Simulation summary

* AgPt2Se3 [P-3m1, #164], calculated at 300 K: DFT-r2SCAN upper cut-off frequency enclosing 50% of the integrated spectral thermal conductivity κ(ω) 35 cm⁻¹, upper cut-off frequency enclosing 90% of the integrated spectral thermal conductivity κ(ω) 132 cm⁻¹
* Ag2TiO3 [C2/c, #15]: r2SCAN + SOC (remark: The holes are so heavy that they may hop rather than move in bands, which the calculation assumes) conductivity-to-relaxation-time ratio (undoped, most conductive direction, 900 K) 0.00059 ×10¹⁸ per Ω m s, relaxation-time-normalized conductivity at 900 K (undoped, second-highest principal value) 0.00055 ×10¹⁸ per Ω m s, undoped electrical conductivity normalised by relaxation time τ (third principal axis, 900 K) 0.00026 ×10¹⁸ per Ω m s
* PdSnS [P213, #198]: DFT-r2SCAN maximum thickness-shear electromechanical coupling coefficient k² 0.0 %, maximum e31,f of a clamped film 0.08 C/m2, maximum piezoelectric energy-harvesting figure of merit (FOM) 0.02 GPa
* ε-Zn(OH)2, calculated at 300 K: DFT-r2SCAN upper cut-off frequency enclosing 50% of the integrated spectral thermal conductivity κ(ω) 43 cm⁻¹, upper cut-off frequency enclosing 90% of the integrated spectral thermal conductivity κ(ω) 84 cm⁻¹
* BaPTe3 [P21/c]: r2SCAN+rVV10 (remark: without LO-TO splitting) ω_max(Γ) 400 cm⁻¹
* Cs2KCrF6 [Fm-3m]: r2SCAN+U (remark: without LO-TO splitting) ω_max(Γ) 528 cm⁻¹
* ZnScCrS4 [Imma], at 300 K: DFT-r2SCAN upper cut-off frequency enclosing 50% of the integrated spectral thermal conductivity κ(ω) 48 cm⁻¹, upper cut-off frequency enclosing 90% of the integrated spectral thermal conductivity κ(ω) 134 cm⁻¹
* CdSnAsP [R3m, #160], holes: r2SCAN + SOC (remark: The undoped crystal's own electrons and holes change the coefficient by 10 μV/K or more up to 10²⁰ per cm³ at 300 K, up to 10²⁰ at 600 K and up to 10²⁰ at 900 K, and the second set's often at heavier doping and lower temperature too. Those values, of which some even have their sign reversed, hang on the overlap, and on giving electrons and holes the same relaxation time. r2SCAN can close a real gap. HSE06 gives these bands a gap of 0.05 eV) thermopower at 900 K for a doping level of 1e+18 cm⁻³ -51 uV/K, thermopower at 900 K for a doping level of 1e+19 cm⁻³ -45 uV/K, thermopower at 900 K for a doping level of 1e+20 cm⁻³ 21 uV/K, thermopower at 900 K for a doping level of 1e+21 cm⁻³ 90 uV/K